At the LDA level, ScInSb2Te6 in #160 shows an average DOS within approximately ±0.2 eV of the Fermi level of 0.280 states/eV per atom. According to PBEsol+DMFT, Mo2In3Sb in Fmm2 has a calculated band gap Eg of 0.00 eV. At the r2SCAN level, YZr2N3 in #139 (+0.5% equibiaxial strain in (001)) shows an out-of-plane strain ε⊥ for the (001) orientation of -0.223 %. According to PET-OMat-S (machine-learned potential), ZnAlAsTe in #160 has a second-order elastic constant C44 of 25.07 GPa, a VRH Poisson's ratio of 0.267, a longitudinal sound velocity vl (polycrystalline) of 4.459 km/s, a S-wave velocity of the polycrystalline material of 2.515 km/s and a Debye temperature derived from elastic moduli of 280.0 K. According to MN15-L, BaMgZn2 in #225 has an average DOS within approximately ±0.2 eV of the Fermi level of 0.664 states/eV per atom and an average electron speed at the Fermi level of 3.849 10⁵ m/s. According to SevenNet-l3i5 (machine-learned potential), La2MgZnN in #123 (under 1.5 GPa pressure) has a V/N of 22.3 A^3/atom. At the SevenNet-l3i5+D3(BJ) (machine-learned potential) level, BeZnS2 in #31 shows a V/N of 16.5 A^3/atom. At the optB86b-vdW level, BaNbSbO6 in #8 shows a calculated minimum direct band gap of 2.896 eV. According to SevenNet-0 (machine-learned potential), K3H2Br in #164 has a compression modulus of 15 GPa. According to rMS-RPBEl, GaAl3PAs3 in #8 has a V/N of 22.8 A^3/atom. At the PBEsol level, TbRu2B2 in I4/mmm (-1.5% uniaxial strain along [110]) shows an average Poisson strain of 0.151 %. According to MS-PBEl, MnSeF in P3m1 has an average DOS within approximately ±0.2 eV of the Fermi level of 0.322 states/eV per atom, an average electron speed at the Fermi level of 3.197 10⁵ m/s, a DOS spin polarization near EF of 100 % and a largest atomic spin magnetic moment of 4.112 μB.